{"compound": "TiTaNb", "space_group": "Fmm2", "method": "r2SCAN", "bulk modulus [GPa]": 152}
{"compound": "Rb4MgCl6(11-20) slab", "space_group": "R-3c", "method": "r2SCAN+rVV10", "surface energy [J/m2]": 0.25}
{"compound": "ordered Mg0.5Cd0.5Po(11-20) slab", "space_group": "R3m", "method": "r2SCAN", "surface energy [J/m2]": 0.25}
{"compound": "dicobalt nitride", "space_group": "Pnnm", "system": "dilute solid solution of magnesium", "method": "r2SCAN", "heat of solution of Mg [eV]": -1.00, "heat of solution of Mg at saturation [eV]": 0.53, "change of volume by one atom of Mg [Å³]": 4.7}
{"compound": "Y8BiSc7O24", "space_group": "P-1", "method": "r2SCAN0", "formation energy [eV/atom]": -3.71}
{"compound": "Sc3BO6(121) slab", "space_group": "Pnma", "method": "r2SCAN+rVV10", "surface energy [J/m2]": 1.65}
{"compound": "BaMgO2", "space_group": "P3121", "method": "r2SCAN, harmonic", "lowest optical phonon at Γ (negative if imaginary) by r2SCAN [cm⁻¹]": 85, "highest phonon at Γ without the LO shift by r2SCAN [cm⁻¹]": 637, "lowest phonon among the waves that double the cell (negative if imaginary) by r2SCAN [cm⁻¹]": 56, "most imaginary phonon (negative, or 0 if there is none) by r2SCAN [cm⁻¹]": 0, "top of the phonon spectrum by r2SCAN [cm⁻¹]": 670, "mean phonon frequency by r2SCAN [cm⁻¹]": 295}
{"compound": "AlGe", "space_group": "Pnnm", "method": "r2SCAN", "density [g/cm³]": 3.86, "cohesive energy [eV/atom]": 3.69}